In experiments on Ga (Cmce), the mean surface energy is 0.77 J/m² (293 K). When the (010) face of orthorhombic Ga (gallium) (Cmce, #64) (film thickness 15.5 Å) is calculated with DFT-PBE, the surface energy is 0.82 J/m².
When monoclinic La7RuPdTe2 (Cm, #8) is calculated with DFT (LDA), the energy of formation is -0.74 eV per atom.
As measured, Co (P63/mmc) has a = 2.51, c = 4.07 Å (hcp) and a density of 8.9 g/cm³ (α, hcp, 293 K). We ran DFT-PBEsol on hcp cobalt and found that its lattice constant a is 2.452 Å, its lattice constant c is 3.961 Å, its density is 9.490 g/cm³, its mean distance to the nearest neighbour is 2.434 Å and its shortest distance between two atoms is 2.434 Å.
When In(Hf) in tetragonal ZrHfO4 (P-4m2, #115) (substituted fraction x = 1/4) is calculated with DFT-PBE, the net spin moment of the cell is 0.959 μB and the largest spin moment on one atom is 0.084 μB.